Calculated properties

formula  system  theory  remark  result
hydrogen interstitial near the heterointerface of an amorphous HfO2 film on amorphous Al2O3  5.8 Å into the amorphous HfO2 from interface 1, bonded to 1 O at charge +1, bonded to 3 Hf at charge -1  r2SCAN  one site in one model; its depth differs with its charge; the same calculation in HSE06 missed its lab check  Et − Ev (+1/-1), a-HfO2 3.32 eV
an O vacancy with added NH near the interface of amorphous HfO2 on amorphous SiO2  0.3 Å into the amorphous HfO2 from interface 1  TASK  one site in one model; a metastable level in HSE06; the glass itself may hold the carrier; the same calculation in HSE06 missed its lab check  Et − Ev (+2/+1), a-HfO2 0.31 eV; Et − Ev (+1/0), a-HfO2 0.30 eV; Et − Ev (0/-1), a-HfO2 5.01 eV